First-principles data

ClF₃ on monoclinic HfO₂(001) after fluorination to 7.6 bridging F per square nanometre, coverage 0.95 per nm², reacted: split into F2Cl (on O) and F (on Hf), 1 Cl-F bond opened
functional: ωB97M-V//r2SCAN+rVV10
remark: not checked against measurements; one of several forms of this termination; the surface is metastable, as it has a lower form; other products may be lower
ΔE_ads, reactive, from the gas phase (exothermic < 0): -1.72 eV

clean Mo(110) surface, C atom (bonded to 3 H and C; C-C 1.53 Å) of intact adsorbed ZnEt2, coverage 0.89 per nm²
functional: RPBE ΔSCF on r2SCAN+rVV10 geometries
remark: not checked against measurements; at best metastable, as a reacted form is lower; a charge-transfer final state, so the main line may lie higher
C 1s binding energy shift relative to C bonded to 3 H and C in gas-phase diethylzinc, after adding the work function of the adsorbate-free surface: -1.45 eV

Al3Hf in I4/mmm, Hf on Al's site paired with interstitial Al, lowest such form found, D022 structure
functional: r2SCAN + dilute-defect thermodynamics with r2SCAN vibrations
remark: not checked against measurements
log10 c_eq (per lattice site) at 400 °C, stoichiometric composition: -14.4
lg c_d at thermal equilibrium, 400 °C, +0.2 at.% Al off stoichiometry, c_d per lattice site: -24.2
lg c_d at thermal equilibrium, 400 °C, +0.2 at.% Hf off stoichiometry, c_d per lattice site: -10.4

Ge–H bond scission by HF₂⁻(aq) in the GeH(GeH₃)(OH)-H cluster model of germanium, 3 further explicit waters, etchant at 1 mol/L, direct path with no adduct
functional: ωB97M-V/C-PCM//B3LYP-D4
remark: this method missed its lab check; the change with temperature is unreliable; ωB97M-V's barriers for Ge and SiGe are far above those from measured etch rates
decadic logarithm of the Eyring–Polanyi rate per bond in s⁻¹ at 80 °C with etchant at 1 mol dm⁻³: -6.3

gamma-TiAl in P4/mmm
functional: PBEsol
remark: not checked against measurements
ρ₀λ product along a (constant mean free path approximation): 8.04 ×10⁻¹⁶ Ω m²
product of bulk resistivity and electron mean free path for current along c, with constant mean free path: 10.1 ×10⁻¹⁶ Ω m²
directionally averaged resistivity–mean free path product, constant-λ approximation: 8.63 ×10⁻¹⁶ Ω m²

solid In(C17H32N3)(Me)2 (C17H32N3 has SMILES CCN(CC)C(=NC1CCCCC1)[N-]C1CCCCC1), molecular crystal, space group C2/c, 2 formula units per primitive cell, hypothetical packing copied from the Al analogue
functional: r2SCAN-D4//rev-vdW-DF2
remark: the same calculation in rev-vdW-DF2 missed its lab check on differences between like compounds; the real compound may be bridged, and far less volatile
electronic energy change on sublimation (no vibrational terms): 116.6 kJ/mol
latent heat of sublimation at 298 K, estimated by subtracting 2RT from the static energy: 111.7 kJ/mol
D4 vdW part of the vibrationless sublimation energy: 81.2 kJ/mol

amorphous In-Ga-Zn-O (In:Ga:Zn = 1:3:2), O atom (bonded to 2 Ga and 1 Zn; to 3 Ga and 1 Zn without the defect; 2.90 Å from the defect) at interstitial H (charge -1; as a hydroxyl; nearest metals Zn at 2.2 Å, Ga at 2.5 Å, Ga at 2.7 Å, In at 2.8 Å and Ga at 3.0 Å)
functional: r2SCAN
remark: not checked against measurements; a learned potential made the glass; it may ionize in a larger cell; metals trap two of the electrons, and in HSE06 such forms are almost never as stable as charge +1; includes a lasting rearrangement of the glass; without the cell's charged background, about 0.2 eV higher per unit of positive charge; with the core hole its sign may differ
ΔE_B(O 1s, initial state) with respect to the pristine-film O average: 0.51 eV
O 1s binding energy shift without final-state effects, relative to the same atom in the absence of the defect: -0.33 eV

interstitial Ga inside the layer in free-standing monolayer GaS
functional: dielectric-dependent range-separated hybrid r2SCAN
upper limit of the stable charge-state range: 1 e
lower limit of the stable charge-state range: -1 e

fragmentation Ta(CH₃O)₂(NH)(a) → Ta(CH₃O)(NH)(a) + CH₃O(a) on (101̄1)-oriented ε-TaN with nitrogen termination
functional: harmonic transition-state theory on r2SCAN+rVV10//rev-vdW-DF2
remark: the same calculation in rev-vdW-DF2 missed its lab check on barriers; an earlier saddle may be higher
log10 of the forward rate constant in s⁻¹ at 200 °C: -0.7
log10 of the forward rate constant in s⁻¹ at 300 °C: 1.8
log10 of the forward rate constant in s⁻¹ at 400 °C: 3.5
log10 of the reverse rate constant in s⁻¹ at 300 °C, per site at unit coverages: 2.7

a single Ru adatom on one layer of pseudomorphic Ag on W(110)
functional: transition-state theory on r2SCAN+rVV10
remark: not checked against measurements; the clean slab's structure differs between functionals; the added element's arrangement is assumed; the prefactor is assumed, and may be tenfold off
k_ex per path, adatom ↔ surface atom (T = 25 °C): 0.088 s⁻¹
k_ex per path, adatom ↔ surface atom (T = 100 °C): 44 s⁻¹
k_ex per path, adatom ↔ surface atom (T = 250 °C): 51000 s⁻¹
k_ex per path, adatom ↔ surface atom (T = 400 °C): 2.6e+06 s⁻¹

MoOCl adsorbed on Mo/Si-terminated tetragonal MoSi2(110)
functional: r2SCAN+rVV10//rev-vdW-DF2
remark: the same calculation in rev-vdW-DF2 missed its lab check
E_ad (negative = bound): -5.36 eV
formation energy (reference phases: Mo(s), HCl(g), H₂O(g), H₂(g)): -2.09 eV

a-InGaZnO₄ (low density, 4.75 g/cc), In atom (with a share of the trapped electrons; neighbours O at 2.12, 2.14 and 2.19 Å; nearest metal Zn at 2.57 Å; 3.12 Å from the defect) at interstitial H (charge -1; as a hydroxyl; nearest metals Zn at 2.6 Å, In at 2.7 Å, Ga at 2.7 Å, Zn at 2.8 Å and Ga at 2.9 Å)
functional: HSE06 ΔSCF on r2SCAN geometries
remark: not checked against measurements; a learned potential made the glass; metals trap two of the electrons, and in HSE06 such forms are almost never as stable as charge +1; includes a lasting rearrangement of the glass; without the cell's charged background, about 0.2 eV higher per unit of positive charge
XPS chemical shift ΔE_b of the In 3d level relative to its mean in the defect-free film: -0.36 eV